At the DD-RSH-CAM level, interstitial Au in Ga7AlAs8 in F-43m (an ordered alloy) shows a distance from the Au atom to its nearest neighbour, Ga (charge +1) of 2.45 Å and a distance from the Au atom to its nearest neighbour, As (charge -1) of 2.40 Å.